First-principles data

* IrZn8, (100) film, about 8 Å thick ({110} on the underlying cubic axes), with Hg for the outermost Zn: optPBE-vdW electronic density of states near the Fermi level (within about 0.2 eV) 0.344 states/eV per atom
* (111)-oriented cubic Cu$_3$Sn surface in Pm-3m, film thickness 6.6 Å: LDA (remark: doubtful) WF 4.8 eV
* tetragonal Ba$_2$Au$_3$Zn$_4$Sn in P-4m2, neutral Zn-site vacancy (V$_\text{Zn}$) (site 3 of 3), supercell size: 30 atoms: BEEF-vdW electronic density of states near the Fermi level (within about 0.4 eV) 0.514 states/eV per atom
* tetragonal AgInSnTe$_4$ in I-4, Nb atom occupying a Sn lattice site (Nb$_\text{Sn}$), substituted fraction x = 1/5: PBEsol (remark: doubtful) computed maximum bandgap in the neighbourhood of the Fermi energy 0.390 eV
* Sr2Ag4SnGe3 in P-4m2, neutral Ge vacancy (5-fold site), 30-atom cell: rev-vdW-DF2 electronic density of states near the Fermi level (within about 0.4 eV) 0.439 states/eV per atom
* Ti2TaSi6 in C222: r2SCAN+SOC ΔE$_f$ -0.5 eV per atom
* (11-20)-oriented hexagonal Au$_3$Ag$_2$In surface in P-6m2, film thickness 8.9 Å: PBEsol WF 4.5 eV
* Zr2FeSi2 in P4/mbm, (100) surface, 9.2 Å film: r2SCAN avg. NN distance r$_{NN}$ 2.475 Å, slab thickness d between the centres of the outermost atoms 8.297 Å, minimum interatomic distance 2.277 Å
* orthorhombic PdNiGeSi in Pmn2$_1$: PBEsol (remark: without LO-TO splitting) top zone-centre optical mode 347 cm-1
* tetragonal Au$_2$Al in I4$_1$/amd, neutral interstitial H atom (H$_\text{i}$), in the gold-rich limit, using a cell of 30 atoms: PET-OMAD-S (machine-learned potential) formation energy E$_f$ 0.7 eV
* cubic BaSrTiNbO$_6$ in F-43m, Sc atom occupying a Sr lattice site (Sc$_\text{Sr}$), substituted fraction x = 1/4: PBEsol (remark: doubtful: the result may have an error that comes from the set-up or the analysis) average distance from the dopant site to its 12 nearest neighbors 2.767 Å
* rhombohedral Zr$_3$VTe$_8$ in R-3m: rVV10 ΔE$_f$ -0.7 eV per atom
* NaLa2NbO6 in R3, Ce substituting for La (site 2 of 2), 1 in 6: r2SCAN net spin magnetization integrated over the cell 1 μ_B, largest on-site spin moment 0.934 μ_B
* rhombohedral Sn$_3$Ge$_7$Si$_6$ in R3m, neutral Ge self-interstitial (Ge$_\text{i}$), 48-site supercell, all Δμ = 0 relative to the elemental phases: PBEsol (remark: doubtful) formation energy E$_f$ 2.0 eV
* tetragonal NbMo$_7$ in P4/mmm, vanadium atom occupying a Nb lattice site, substituted fraction x = 1/4: r2SCAN lattice constant a 4.465 Å, unit cell dimension c 6.317 Å, average distance from the dopant site to its 8 nearest neighbors 2.712 Å, volumetric strain based on volume per atom -0.865 %
* Bi4Ge3O12 in I-43d: r2SCAN+D3(BJ)-ATM computed maximum bandgap in the neighbourhood of the Fermi energy 4.197 eV, computed E$_{LUMO}$ − E$_{HOMO}$ 4.197 eV; vs expt.: band gap = 4.1 eV (eulytite, 298 K, approximate)